DFT results

Task: estimate the DFT-HSE06 result for germanium carbide (GeC) (Ama2, #40).
Answer: cell volume per atom 16.1 Å3/atom

Q: What does rVV10 give for Sn2S2SeTe (P3m1, #156)?
A: The E_f is -0.29 eV per atom.

Task: estimate the DFT-PBEsol result for CuLi3 (Fm-3m, #225).
Answer: single-crystal elastic constant C44 21.57 GPa, directionally averaged bare plasma frequency 6.260 eV, orientationally averaged ρλ figure of merit 10.01 10⁻¹⁶ Ω m² and ν (Hill average) 0.368

Task: estimate the DFT-r2SCAN result for Ga3InAs4 (Pm, #6).
Answer: cell volume per atom 24.1 Å3/atom

Q: What does DFT-PBEsol give for NiMnLuGe2 (I-4m2, #119)?
A: The total magnetic moment per atom is 0.31 μ_B/atom.

Q: What does DFT-r2SCAN give for InCu2Ba2 (Immm, #71)?
A: The crystallographic density D_x is 6.080 g cm⁻³, the lattice constant a is 4.677 Å, the unit-cell edge length b is 6.038 Å and the Cu-site bond length averaged over the 10 nearest neighbours is 3.210 Å.

Q: What does vdW-DF-cx give for InHfSc2C (P4/mmm, #123)?
A: The bulk modulus B is 121 GPa.

Q: What does DFT-HSE06 give for ZrBi2CaO6 (R-3, #148) (remark: doubtful: it includes the strain energy of another functional's geometry)?
A: The E_f is -2.25 eV per atom.

Task: estimate the DFT-PBEsol result for Al3InP2Sb2 (R3m, #160) (+1.5% biaxial strain in the (0001) plane).
Answer: cell volume per atom 26.5 Å3/atom

Task: estimate the PBEsol+D3 result for BaSr2Cd2O5 (C2/m) (remark: doubtful).
Answer: harmonic mean of the directional hole effective masses 1.443 m_e

Task: estimate the PET-OMat-S (machine-learned potential) result for ZnBeGe2As4 (I-4, #82).
Answer: cell volume per atom 21.9 Å3/atom

Q: What does DFT-PBEsol give for BiGaPt2Zr2 (I-42d, #122)?
A: The θ_D from elastic constants is 273.7 K.

Task: estimate the r2SCAN+SOC result for In2Sr2Si2PN5 (P1, #1).
Answer: electron band mass 0.32 m_e

Q: What does DFT-PBEsol give for Cd2Mg2SSe3 (P3m1, #156) (+2% biaxial strain in the (11-20) plane, other dimensions held) (remark: without LO-TO splitting)?
A: The top zone-centre optical mode is 331 cm⁻¹.

Task: estimate the PET-OMAD-S (machine-learned potential) result for CuAgPS4 (I-4, #82).
Answer: E_f -0.20 eV per atom

Q: What does PET-MAD-S 1.6 (machine-learned potential) give for IrTa (P4/mmm, #123)?
A: The bulk modulus B is 218 GPa.

Q: What does DFT-r2SCAN give for AuCrO2 (R-3m) (remark: not the ground state; without LO-TO splitting)?
A: The top zone-centre optical mode is 648 cm⁻¹.

Task: estimate the DFT-r2SCAN result for AuMoHf2 (P4/mmm, #123).
Answer: cell volume per atom 18.7 Å3/atom

Q: What does DFT-PBEsol give for SnPd2Au2Sb (I4mm, #107)?
A: The cell volume per atom is 18.8 Å3/atom.

Task: estimate the DFT-HSE06 result for Sn2YZn (P4/mmm, #123).
Answer: computed band gap E_g 0.00 eV

Q: What does DFT-r2SCAN give for ScSrBaSbO6 (Cm, #8) (remark: without LO-TO splitting)?
A: The top zone-centre optical mode is 775 cm⁻¹.

Q: What does DFT-PBEsol give for hcp Ru (P63/mmc) (+1% uniaxial strain along [1-100])?
A: The DOS near E_F (about ±0.2 eV) is 0.788 states/eV per atom, the ⟨v_F⟩ is 6.600 10⁵ m/s, the strain energy is 2.255 meV atom⁻¹ and the uniaxial tensile stress (negative in compression) is 5.260 GPa.

Task: estimate the optB86b-vdW result for In2O3 (Pbcn) (+3% biaxial strain in the (001) plane).
Answer: computed band gap E_g 0.70 eV
Experimentally, unstrained In2O3 (cubic, Ia-3) has a band gap of 2.8 eV (direct).

Task: estimate the DFT-PBEsol result for B3PAsSb (P3m1, #156).
Answer: electron band mass 0.31 m_e

Q: What does evGW@r2SCAN give for MgS2 (Pa-3, #205) (+1% biaxial strain in the (001) plane) (remark: doubtful: the step to a band edge, which was taken from another method's bands, may not hold here)?
A: The computed band gap E_g is 4.59 eV.

Q: What does DFT-r2SCAN give for Cs5H3F2 (C2/m, #12) (-2.4% biaxial strain in the (001) plane) (remark: without LO-TO splitting)?
A: The top zone-centre optical mode is 698 cm⁻¹.

Task: estimate the DFT-PBEsol result for BeMgAsH (P3m1, #156) (remark: without LO-TO splitting).
Answer: top zone-centre optical mode 1524 cm⁻¹

Q: What does vdW-DF3-opt1 give for Cs2RbP (Fm-3m, #225)?
A: The E_f is -0.24 eV per atom.

Task: estimate the DFT-PBEsol result for V3Ti3C2N4 (P3m1, #156).
Answer: E_f -1.29 eV per atom

Q: What does DFT (LDA) give for Sc2GaInN4 (R3m, #160)?
A: The cell volume per atom is 13.5 Å3/atom.

Task: estimate the DFT-PBEsol result for Na2H2ClF3 (Pm) (+4.5% biaxial strain in the (001) plane, other dimensions held) (remark: without LO-TO splitting).
Answer: top zone-centre optical mode 2164 cm⁻¹

Task: estimate the DFT-PBEsol result for MgLiNaS2 (P3m1, #156).
Answer: E_f -1.34 eV per atom